Calculated properties

Task: estimate the PBEsol result for NbPt8 in I4/mmm.
Answer: incompressibility 284 GPa